Simulation summary

Task: estimate the DFT (r2SCAN) result for Pd4Au3 (Immm).
Answer: ρ_calc 15.08 g/cc, energy relative to the most stable decomposition products 12 meV atom⁻¹, cohesive energy Ec 3.89 eV/atom and density of states at the Fermi level 0.93 per eV per atom